Computed values

Compound & Symmetry & System & Theory & Remark & Result \\
\hline
monoclinic ZrO$_2$ & P2$_1$/c & Cl atom occupying an O lattice site (Cl$_\text{O}$), charge 0, spin 1/2, on the O site with 3 Zr at a mean 2.09 Å, about C1 symmetry, nucleus: Zr with 7 O at 2.06 to 2.28 Å, 3.12 Å from the atom with the most spin & hybrid DFT (HSE06) & hardly checked against measurements for such a metal; much of the isotropic part may be the PAW potential's error; the isotropic part is numerically unsure by about 3 MHz; the orbital term is left out, and may be large; the isotropic part lacks core polarization & A(⁹¹Zr) principal value (smallest in magnitude) 17.7 MHz; intermediate-magnitude principal value of the ⁹¹Zr hyperfine tensor 33.8 MHz; largest-magnitude principal value of the ⁹¹Zr hyperfine tensor 40.9 MHz \\
two-atom system of uncharged Y and Sb in free space & - & lowest state found, classical two-body scattering using the repulsive portion of V(R), COM collision energy & scalar-relativistic ωB97M-V & not checked against measurements & momentum-transfer cross section at 100 eV 5.56 Å²; momentum-transfer cross section at 300 eV 3.41 Å²; momentum-transfer cross section at 1000 eV 1.87 Å²; momentum-transfer cross section at 3000 eV 0.993 Å² \\
*CH$_2$OH → *CH$_2$ + *OH on the Si-terminated (111) facet of CoSi$_2$ & - & - & optB88-vdW//rev-vdW-DF2 & not checked against measurements & reaction energy with each species adsorbed separately -1.06 eV \\
a-HfO$_2$ slab with 6.7 surface OH per nm² & - & tricarbonyl(trimethylenemethane)ruthenium adsorbed on a full inhibitor layer of butylphosphonic acid (bound by BuPO3H2 + OH* → PC4H10O3* + H2O; 3.3 per nm²), simulation cell cross-section 1.19 nm² & rev-vdW-DF2//r²SCAN+rVV10 & not checked against measurements; one patch of a glass that a learned potential made & molecular ΔE$_{ads}$ (negative for binding) -0.53 eV \\
amorphous InGaZnO4 with 6.9 OH per nm² & - & reaction O-H* + O-SiHCl2* → (O)2SiHCl* + HCl (later ligand exchange; following O-H* + SiHCl3 → O-SiHCl2* + HCl; the grafted Si is bonded to one O of the surface), 1.16 nm² cell & r²SCAN+rVV10 & not checked against measurements; may be largely strain; one patch of a glass that a learned potential made & reaction energy to the separated products 0.23 eV; pre-desorption reaction energy (to adsorbed products) -0.25 eV; desorption energy E$_{des}$ (gaseous product) 0.48 eV \\
aluminum at the coincidence-lattice interface of iridium (111) with the (0001) face of β-phase Si$_3$N$_4$ & - & areal solute density 1/1.60 nm⁻², commensurate 25:3 surface cells, θ = 30°, ε(Si$_3$N$_4$) = 3.2%, 3.2% & DFT (r2SCAN) & this method missed its lab check; an idealized interface, with no sites tried inside the Si3N4; may not be fully relaxed; includes a transfer of charge that parted faces wouldn't have & Rice-Wang change in work of separation per solute atom, solute on the Si$_3$N$_4$ fracture surface (negative if embrittling) 2.33 eV; ΔW$_{sep}$/A, solute on the Si$_3$N$_4$ fracture surface 0.23 J/m^2 \\
decomposition of HCOOH* to HCOO* + H* on the (110) surface of molybdenum precovered with ethylbenzene at 1.7 molecules per square nanometer & - & 1.75 nm² cell, PhEt: ethylbenzene & harmonic transition-state theory on optB88-vdW//rev-vdW-DF2 & the same calculation in rev-vdW-DF2 missed its lab check on clean surfaces' barriers; the search may have missed a lower arrangement of the layer & log10 of the rate constant of the forward reaction in s⁻¹ at 200 °C 7.8; log10 of the rate constant of the forward reaction in s⁻¹ at 300 °C 8.7; log10 of the rate constant of the forward reaction in s⁻¹ at 400 °C 9.4; log10(k$_{rev}$/s⁻¹) at 300 °C, per site at unit coverages -2.7 \\
the gas-phase ligand exchange Al(CH3)3 + AlI3 → Al(CH3)2I + Al(CH3)I2 & - & - & ωB97X-D3(BJ) & - & r_Al–I (new bond in product 1) 2.47 angstrom; Mayer bond order of the new Al-I bond in the first product 1.13; partial atomic charge (Hirshfeld) on Al in product 1 0.53 e; Al-C distance (new bond, second product) 1.93 angstrom; Mayer's bond order for the new aluminum-carbon bond in the second-listed product 1.14; Al Hirshfeld charge (product 2) 0.44 e \\
bare Ir(111) & - & surface Ir atom (bonded to 9 Ir, and to Al of the adsorbate; level with the adsorbate-free surface's top heavy atom) beside intact adsorbed AlMe2Cl, coverage 0.98 per nm² & PBEsol ΔSCF on r²SCAN+rVV10 geometries & its lab check passed, but had no case like this; partly dissociated, with a bond stretched by over 18% & iridium 4f7/2 electron binding energy below the Fermi level after calibration against a single experimental peak 60.30 eV; E$_B$(Ir 4f7/2) − E$_B$(substrate Ir 4f7/2) -0.51 eV \\
GaAs(110), with one OH on each top Ga and one H on each top As & - & etch step *Ga + *OH + HF(g) → *Ga-F + H2O(g) (HF turning OH into H2O), 1.35 nm^2 surface supercell & r²SCAN+rVV10 & not checked against measurements; the surface is metastable, as it has a lower form & E$_{ads}$ of the reactant prior to reaction (more negative = stronger binding) -0.89 eV; net reaction energy including product desorption, relative to the separated reactants -0.40 eV; energy of the adsorbed products relative to the separated reactants, before desorption -1.00 eV; desorption energy of the product molecule 0.60 eV \\
3C-SiC & F-43m & vacancy on C's site, charge +2, no free-carrier scattering & HSE06 (partly with r²SCAN force constants) + T-matrix and Boltzmann transport & the same calculation in r2SCAN missed its lab check on dopants that give free carriers; the defect's scattering is probably a little low; may not be converged in the phonon mesh; from a small supercell, whose images affect the defect strongly; a lower structure may have been missed; this charge state may not be the stable one & phonon thermal conductivity at 300 K and a defect density of 1 × 10¹⁷ cm⁻³ 539 W/mK; k$_L$ (300 K, defect conc. 1e18 cm⁻³) 520 W/mK; κ$_L$ at 300 K with 1 × 10¹⁹ defects/cm³ 421 W/mK; k$_{ph}$ (300 K, defect conc. 1e20 cm⁻³) 233 W/mK; lattice thermal conductivity at 300 K for a defect concentration of 1 × 10²¹ cm⁻³ 95.9 W/mK \\
wurtzite BeO & P6$_3$mc & Ta atom occupying a Be lattice site (Ta$_\text{Be}$) & DD-RSH-CAM & a charge may not be stable & lower limit of the stable charge states -5 e \\
YPd$_2$Si & Pnma & crystal structure from r²SCAN, lattice constants ordered c < b < a & hybrid DFT (HSE06) & - & average Fermi velocity 4.40 ×10⁵ m/s \\
amorphous Al2O3 with 7.2 OH per nm² & - & reaction [C3H7O]* + MoO2Cl2 → Cl* + [C3H7O]MoO2Cl at a full inhibitor layer of isopropanol (bound by iPrOH + OH* → C3H7O* + H2O; 3.6 per nm²), less one molecule per cell,, 1.11 nm² cell & r²SCAN+rVV10 & not checked against measurements; an unconfirmed saddle; one patch of a glass that a learned potential made; the slab has a lower form & apparent barrier (transition state vs. separated reactants) -0.41 eV; barrier height measured from the adsorbed state 0.85 eV \\
Si$_2$Cl$_6$ adsorbed on amorphous Si$_3$N$_4$ (NH$_2$: 4.3 nm⁻², NH: 4.3 nm⁻²) & - & non-dissociative adsorption, θ = 0.86 nm⁻² & r²SCAN+rVV10 & one small patch, and a learned potential made the glass; the surface is metastable, as it has a lower form & surface distortion energy 0.57 eV; adsorbate strain energy (distortion/interaction analysis) 2.60 eV; adsorbate-surface interaction energy E$_{int}$ at the adsorbed geometry -4.17 eV; E$_c$^nl contribution to E$_{ads}$ -0.61 eV \\
a-In–Ga–Zn–O with cation ratio In:Ga:Zn = 1:1:2 & - & O atom (bonded to 1 Ga and 3 Zn; 3.52 Å from the defect) at an O vacancy (charge +2; the missing O was bonded to 1 In, 1 Ga and 2 Zn; nearest metals Zn at 1.8 Å, In at 2.3 Å, Zn at 2.5 Å, Zn at 3.0 Å and Ga at 3.1 Å) & DFT (r2SCAN) & not checked against measurements; a learned potential made the glass; includes a lasting rearrangement of the glass; without the cell's charged background, about 0.2 eV higher per unit of positive charge; with the core hole its sign may differ & O 1s binding energy shift in the initial-state approximation, relative to the O mean in the pristine film 0.50 eV; initial-state O 1s core-level shift (CLS) from the same atom's binding energy in the pristine structure 0.32 eV \\
a-In–Ga–Zn–O with cation ratio In:Ga:Zn = 1:2:1 & - & O atom (neighbours Ga at 1.92 Å (which has 4 O), In at 2.23 Å (4 O), In at 2.23 Å (6 O); 3.18 Å from the defect) at an O vacancy holding one H (charge 0; as H on metal; the missing O was bonded to 1 In and 2 Ga; nearest metals In at 1.5 Å, Ga at 1.8 Å, Zn at 2.3 Å, Ga at 2.8 Å and Zn at 3.7 Å) & LAK on r²SCAN geometries & a learned potential made the glass; this form is never the stable one in HSE06 & s contribution to the local spin moment in the PAW sphere 0.005 electrons; p-projected spin density integrated over the atomic PAW sphere 0.086 electrons \\
the reaction SiH3F* → SiH3* + F* on Ni/Si-terminated NiSi(111) & - & - & r²SCAN+rVV10//rev-vdW-DF2 & the same calculation in rev-vdW-DF2 missed its lab check & E$_a$ from the adsorbed reactant 0.65 eV; E$_{TS}$ relative to the gas-phase reactant 0.32 eV \\
aqueous cleavage of the Ge-Si bond of GeH-Si at a corner of a ten-atom cage cut from silicon and capped with H, as on a (111) face, with Si elsewhere (a cluster model of SiGe) by OH⁻ & - & adduct-free direct pathway, 1 M etchant, 3 added explicit waters & r²SCAN-D4/SMD//B3LYP-D4 & this method missed its lab check; ωB97M-V's barriers for Ge and SiGe are far above those from measured etch rates & maximum Gibbs energy rise from the reactants or any minimum to a later transition state at 25 °C 126.4 kJ/mol; log10 k (Eyring, per bond, k in s⁻¹, 25 °C, 1 M etchant) -9.4 \\
VF$_4$ & P2$_1$/c & - & optB88-vdW//rev-vdW-DF2 & has imaginary modes; open d shells are described poorly without a U; only collinear orders in a small cell were searched & net magnetic moment per f.u. 0.00 μ_B; maximum local moment m$_{max}$ 0.89 μ_B \\
Si & - & Ga–Fe complex (Ga$_\text{Si}$–Fe$_\text{i}$), charge 0, spin 3/2, about C3v symmetry, nucleus: Ga with 4 Si at 2.33 to 2.44 Å and 1 Fe at 2.49 Å, part of the defect, 2.49 Å from the atom with the most spin & hybrid DFT (HSE06) & the isotropic part lacks core polarization & ⁶⁹Ga isotropic hyperfine coupling -16.5 MHz; anisotropic part (A∥ − a$_{iso}$)/2 of the ⁶⁹Ga hyperfine interaction -3.40 MHz \\
a-In–Ga–Zn–O with cation ratio In:Ga:Zn = 1:1:4 & - & O atom (neighbours Ga at 1.83 Å (which has 4 O), Zn at 1.92 Å (4 O), Zn at 1.98 Å (4 O)), pristine structure from quench run 2, 1 eV line broadening, absolute energy scale set by the measured peak of ZnO & r²SCAN with half a core hole & not checked against measurements; a learned potential made the glass & O K-edge XAS peak cross-section (1st of 2 peaks) 1.20 Mb; X-ray absorption cross-section σ at the 2nd of 2 O K-edge peaks 1.11 Mb \\
β-phase Ga$_2$O$_3$($\bar{2}$01) with an amorphous SiO$_2$ overlayer & - & model's 64 O atoms bonded to three Ga in the β-Ga2O3 in a stack & PBEsol on HSE06 geometries & atoms' shifts narrowly missed their lab check; one small model of the interface & mean initial-state O 1s binding-energy shift (relative to the mean line inside the β-Ga2O3) -0.17 eV; lowest initial-state O 1s binding-energy shift (relative to the mean line inside the β-Ga2O3) -1.18 eV; highest initial-state O 1s binding-energy shift (relative to the mean line inside the β-Ga2O3) 0.36 eV \\
tetragonal perovskite PbTiO$_3$ & - & Ni atom occupying a Pb lattice site (Ni$_\text{Pb}$) & DD-RSH-CAM & this charge state isn't settled & minimum Ni–O interatomic distance in charge state 0 1.95 angstrom; Ni dopant offset from the lattice site at q = 0 1.02 angstrom; minimum Ni–O interatomic distance in charge state -2 1.94 angstrom; Ni dopant offset from the lattice site at q = -2 1.07 angstrom \\